Calculated properties

With HSE, we obtain for missing O atom with N added, near the boundary of amorphous HfO2 on amorphous In3GaZn2O8 (0.5 Å into the a-In3GaZn2O8 from interface 1) (remark: one site in one model) an integrated spin density in charge state +1 of 0.00 μB, a shortest bond length of the N atom, to O, charge state +1 of 1.474 Å and an atomic charge of N in the intrinsic atomic orbital basis, charge state +1 of -0.71 e. Calculations on Br substituting for Se in free-standing monolayer 1T-HfSe2 with HSE (remark: a carrier spreads over the cell; such sites, shapes and spins missed their lab check) yield a total spin magnetisation (q = 0) of 1 μB, a nearest-neighbor distance of the Br atom (to Hf) in the 0 charge state of 2.86 Å and a Br Bader charge, charge state 0 of -0.68 e. With HSE, we obtain for Se_W in free-standing monolayer 2H-WSe2 under 2% biaxial compressive strain (remark: such sites, shapes and spins missed their lab check) a total spin magnetisation (q = +1) of 1 μB, a total spin magnetisation (q = -1) of 1 μB and a total spin magnetisation (q = -2) of 0.0 μB. Calculations on H adatom on free-standing monolayer InSe with HSE (remark: the same atoms are lower as another defect; such sites, shapes and spins missed their lab check) yield a total spin magnetisation (q = +1) of 0.0 μB, a nearest-neighbor distance of the H atom (to Se) in the +1 charge state of 1.47 Å, a height of the H atom above the outermost atomic plane (q = +1) of 1.07 Å, a H Bader charge, charge state +1 of -0.01 e, a total spin magnetisation (q = 0) of 1 μB and a nearest-neighbor distance of the H atom (to Se) in the 0 charge state of 1.50 Å. Calculations on C_O-F complex near the a-Al2O3/a-InGaZnO4 interface (1.2 Å into the a-InGaZnO4 from interface 1) with HSE (remark: one site in one model) yield an integrated spin density in charge state +3 of 0.00 μB. Calculations on single Mo atom on freestanding 1T-SnS2 monolayer with one S vacancy in the top S layer (relaxed adsorption geometry, approach from above) with r²SCAN+rVV10 yield a total magnetisation of 2 μB. Calculations on missing O atom with N added, near the boundary of amorphous Al2O3 on amorphous In3GaZn2O8 (0.4 Å into the a-In3GaZn2O8 from interface 1) with HSE (remark: one site in one model) yield an integrated spin density in charge state 0 of 1 μB, a shortest bond length of the N atom, to Ga, charge state 0 of 1.911 Å, an atomic charge of N in the intrinsic atomic orbital basis, charge state 0 of -0.87 e and a max. Hirshfeld spin per atom (N, q = 0) of 0.79 μB. With HSE, we obtain for an O vacancy near the interface of Al2O3 on Al0.25Ga0.75N(0001) (1.1 Å into the amorphous Al2O3 from interface 1, the Ga face, (0001), of Al0.25Ga0.75N against Al2O3, at a site bonded to 2 Al + 1 Ga) (remark: one site in one model) an integrated spin density in charge state +1 of 1 μB, a R_min(Al-Al) across the vacancy (charge +1) of 2.92 Å and a max. Hirshfeld spin per atom (Ga, q = +1) of 0.44 μB. With HSE, we obtain for C interstitial inside the layer of free-standing monolayer 2H-MoSe2 (remark: the same atoms are lower as another defect; such sites, shapes and spins missed their lab check) a total spin magnetisation (q = 0) of 0.0 μB, a nearest-neighbor distance of the C atom (to Mo) in the 0 charge state of 2.06 Å, a C Bader charge, charge state 0 of -0.73 e, a total spin magnetisation (q = -1) of 1 μB, a nearest-neighbor distance of the C atom (to Mo) in the -1 charge state of 2.07 Å and a C Bader charge, charge state -1 of -0.73 e. With HSE, we obtain for interstitial-type O defect near the boundary of non-crystalline Al2O3 on non-crystalline InGaZn4O7 (7.0 Å into the amorphous InGaZn4O7 from interface 2, bonded to 1 In + 3 Zn at charge +2, bonded to 1 Ga + 2 In + 1 Zn at charge -2) (remark: one site in one model; the defect moves or rebonds away from this site) an integrated spin density in charge state 0 of 0.00 μB, a shortest bond length of the O atom, to Zn, charge state 0 of 1.926 Å and an atomic charge of O in the intrinsic atomic orbital basis, charge state 0 of -1.25 e. With HSE, we obtain for V_O + F near the interface of a-SiO2 on a-InGaZnO4 (model 2) (1.2 Å into the a-InGaZnO4 from interface 1) (remark: one site in one model) an integrated spin density in charge state +1 of 0.00 μB, a shortest bond length of the F atom, to Zn, charge state +1 of 1.995 Å and an atomic charge of F in the intrinsic atomic orbital basis, charge state +1 of -0.69 e. With HSE, we obtain for vanadium on W's site beside C on S's site in free-standing monolayer 2H-WS2 (remark: such sites, shapes and spins missed their lab check) a total spin magnetisation (q = +1) of 2 μB, a nearest-neighbor distance of the V atom (to C) in the +1 charge state of 1.96 Å, a V Bader charge, charge state +1 of 1.48 e, a nearest-neighbor distance of the C atom (to V) in the +1 charge state of 1.96 Å, a C Bader charge, charge state +1 of -0.98 e and a total spin magnetisation (q = 0) of 1 μB. With HSE, we obtain for N on Te's site beside a vacancy of Te across the layer in free-standing monolayer 2H-MoTe2 (remark: such sites, shapes and spins missed their lab check) a total spin magnetisation (q = +1) of 0.0 μB, a nearest-neighbor distance of the N atom (to Mo) in the +1 charge state of 1.92 Å, a N Bader charge, charge state +1 of -1.38 e, a total spin magnetisation (q = 0) of 1 μB, a nearest-neighbor distance of the N atom (to Mo) in the 0 charge state of 1.93 Å and a N Bader charge, charge state 0 of -1.36 e. Calculations on oxygen vacancy near the a-ZrO2/a-Al2O3 interface (at a depth of 0.9 Å in amorphous Al2O3 from interface 1, with 2 Al and 1 Zr nearest neighbors) with HSE (remark: one site in one model) yield an integrated spin density in charge state 0 of 0.00 μB and a shortest distance between neighboring atoms across the vacancy, Al-Zr, charge state 0 of 3.19 Å. With HSE, we obtain for Au substituting for Mo in free-standing monolayer 2H-MoS2 (remark: such sites, shapes and spins missed their lab check) a total spin magnetisation (q = +2) of 1 μB, a nearest-neighbor distance of the Au atom (to S) in the +2 charge state of 2.36 Å, an Au Bader charge, charge state +2 of 0.26 e, a nearest-neighbor distance of the Au atom (to S) in the +1 charge state of 2.36 Å, an Au Bader charge, charge state +1 of 0.28 e and a nearest-neighbor distance of the Au atom (to S) in the 0 charge state of 2.35 Å. With HSE, we obtain for Cl substituting for S in free-standing monolayer 1T-HfS2 (remark: such sites, shapes and spins missed their lab check) a total spin magnetisation (q = +1) of 0.0 μB, a nearest-neighbor distance of the Cl atom (to Hf) in the +1 charge state of 2.71 Å and a Cl Bader charge, charge state +1 of -0.72 e. With HSE, we obtain for interstitial-type H defect near the boundary of non-crystalline Al2O3 on non-crystalline SiO2 (amorphous Al2O3 layer, 2.1 Å away from interface 1, bonded to 1 oxygen when the charge is +1 and to 2 aluminum when it is -1) (remark: one site in one model; its depth differs with its charge) an integrated spin density in charge state -1 of 0.00 μB, a shortest bond length of the H atom, to Al, charge state -1 of 1.684 Å and an atomic charge of H in the intrinsic atomic orbital basis, charge state -1 of -0.28 e. Calculations on interstitial H near the interface of nitrided SiO2 on 4H-SiC(11-20) (3.8 Å into the 4H-SiC from interface 2, bonded to 1 C + 1 Si at charge +1, bonded to 3 Si at charge -1) with HSE (remark: one site in one model) yield an integrated spin density in charge state +1 of 0.00 μB, a shortest bond length of the H atom, to C, charge state +1 of 1.108 Å and an atomic charge of H in the intrinsic atomic orbital basis, charge state +1 of 0.25 e. Calculations on a near-interface dangling-bond defect on a Si atom bonded to two other Si atoms and one O, in Al-doped HfO2/SiO2 on (001) silicon (0.6 Å into the silicon from its upper (001) interface with SiO2 (interface 1)) with HSE (remark: one site in one model) yield an integrated spin density in charge state +1 of 0.00 μB, a shortest bond length of the Si atom, to O, charge state +1 of 1.598 Å and an atomic charge of Si in the intrinsic atomic orbital basis, charge state +1 of 0.86 e. Calculations on interstitial O near the interface of amorphous HfO2 on amorphous SiO2 (0.3 Å into the amorphous HfO2 from interface 2, bonded to 2 O at charge +2, bonded to 1 Hf + 1 Si at charge -2) with HSE (remark: one site in one model) yield an integrated spin density in charge state +1 of 1 μB, a shortest bond length of the O atom, to O, charge state +1 of 1.324 Å, an atomic charge of O in the intrinsic atomic orbital basis, charge state +1 of -0.11 e and a max. Hirshfeld spin per atom (O, q = +1) of 0.64 μB. Calculations on interstitial hydrogen near the Si4O5N2/Si(001) heterointerface (interface 1, 0.1 Å deep in Si, 1 bonded N neighbours when charged +1, 1 bonded Si when charged -1) with HSE (remark: one site in one model) yield an integrated spin density in charge state +1 of 0.00 μB, a shortest bond length of the H atom, to N, charge state +1 of 1.034 Å and an atomic charge of H in the intrinsic atomic orbital basis, charge state +1 of 0.33 e. Calculations on an O vacancy with added 2 H near the interface of amorphous HfO2 on amorphous In2O3 (0.6 Å into the amorphous In2O3 from interface 1) with HSE (remark: one site in one model; the passivant doesn't stay bonded at the defect) yield an integrated spin density in charge state +3 of 1 μB and a max. Hirshfeld spin per atom (In, q = +3) of 0.27 μB. Calculations on Al on In's site with added H near the interface of amorphous Al2O3 on bixbyite In2O3(001) (6.6 Å into the bixbyite In2O3 from interface 1) with HSE (remark: one site in one model) yield an integrated spin density in charge state +1 of 0.00 μB. Calculations on a Ga dangling bond (backed by three N) near the interface of Si3N4 on the polar faces of Al0.25Ga0.75N (0.6 Å into the Al0.25Ga0.75N from interface 1, the metal face, (0001), of Al0.25Ga0.75N against Si3N4) with HSE (remark: one site in one model; the defect moves or rebonds away from this site) yield an integrated spin density in charge state -1 of 0.00 μB, a shortest bond length of the Ga atom, to N, charge state -1 of 1.991 Å and an atomic charge of Ga in the intrinsic atomic orbital basis, charge state -1 of 0.56 e.